First-principles data

TiTa3Co2 (Fmm2); r²SCAN; optical dielectric constant (real part, 633 nm): -1.9; imaginary dielectric function ε_2(633 nm): 28
Zr4AuC2As (P-6m2); r²SCAN; optical dielectric constant (real part, 633 nm): 4.3; imaginary dielectric function ε_2(633 nm): 6.2
UPuFeIr (F-43m); r²SCAN; optical dielectric constant (real part, 633 nm): -3.0; imaginary dielectric function ε_2(633 nm): 51
La2RuInC (P4/mmm); r²SCAN; optical dielectric constant (real part, 633 nm): -5.5; imaginary dielectric function ε_2(633 nm): 18
Ba4PtAu2 (C2/m); r²SCAN; optical dielectric constant (real part, 633 nm): -4.5; imaginary dielectric function ε_2(633 nm): 6.7
Lu3Ni8Al (P63/mmc); r²SCAN; optical dielectric constant (real part, 633 nm): -5.7; imaginary dielectric function ε_2(633 nm): 22
LuNiSn4 (Cmmm); r²SCAN; optical dielectric constant (real part, 633 nm): -8.2; imaginary dielectric function ε_2(633 nm): 25
MgNbPd4 (C2/m); r²SCAN; optical dielectric constant (real part, 633 nm): 0.90; imaginary dielectric function ε_2(633 nm): 25
Y5Pt2Au2 (Cmce); r²SCAN; optical dielectric constant (real part, 633 nm): -6.4; imaginary dielectric function ε_2(633 nm): 18
Hf3Zr2Pt3 (P63/mcm); r²SCAN; optical dielectric constant (real part, 633 nm): 2.7; imaginary dielectric function ε_2(633 nm): 22
RbPtPb2 (Cmcm); r²SCAN; optical dielectric constant (real part, 633 nm): 2.7; imaginary dielectric function ε_2(633 nm): 16
La4IrPd2 (C2/m); r²SCAN; optical dielectric constant (real part, 633 nm): -0.16; imaginary dielectric function ε_2(633 nm): 16